Calculated properties

r2SCAN with HSE06 band edges gives the Be_B defect in La₃BO₃N₂ in Pnma, orthorhombic a zero-phonon energy for electron capture at a centre of charge 0 of 1.46 eV, a reorganization energy for electron capture by the q = 0 defect of 0.87 eV, an average phonon energy ⟨ħω⟩ for electron trapping at a defect of charge 0 of 62 meV, a lower limit on the Huang–Rhys factor for electron capture by a center of charge 0 of 14.1 and a classical activation energy for non-radiative electron capture by a centre of charge 0 of 0.10 eV.